| formula | symmetry | system | experiment | method | remark | heat of formation [eV per atom] |
|---|---|---|---|---|---|---|
| Ru4Rh2NiAl7 | C2/m | - | - | PET-OMat-S (machine-learned potential) | - | -0.82 |
| BeMg4S5 | R3m | - | - | DFT (r2SCAN) | - | -1.50 |
| CoIr2Ti4 | R-3m | - | - | DFT (r2SCAN) | - | -0.69 |
| MgV2O4 | Cmcm | spins ferromagnetic | - | DFT (r2SCAN) | - | -2.66 |
| Al5As3P2 | Imm2 | - | - | DFT (PBEsol) | - | -0.49 |
| CSe2 | P4_2/mnm | - | - | hybrid DFT (HSE06) | doubtful: it includes the strain energy of another functional's geometry | 0.73 |
| YBi | Pm-3m | - | YBi (NaCl type, Fm-3m): formation enthalpy -44 kcal/mol | DFT (PBEsol) | - | -0.70 |
| CdMg4S6Zn | P2/m | - | - | optB88-vdW | - | -1.40 |
| NbRu2 | P6_3/mmc | - | - | DFT (r2SCAN) | - | -0.12 |
| CoHf4Ni3 | Pmmm | - | - | DFT (PBEsol) | - | -0.43 |
| Ti2V2C3 | C2/m | - | - | PET-MAD-S 1.6 (machine-learned potential) | - | -0.85 |
| Rh3Ni4 | C2/m | - | - | DFT (PBEsol) | - | 0.04 |
| Al4HgP4Te | R3m | - | - | MACE-MPA-0 (machine-learned potential) | - | -0.45 |
| MoPt3Si5 | P3m1 | - | - | r²SCAN+rVV10 | - | -0.32 |
| Cl3CsIIn2Tl | Pm | - | - | PET-OMat-S (machine-learned potential) | doubtful: it relaxed to a cell whose proportions differ from the given one's by over 8% | -1.18 |
| FeNi9Zr2 | P4/mmm | - | - | hybrid DFT (HSE06) | - | -0.33 |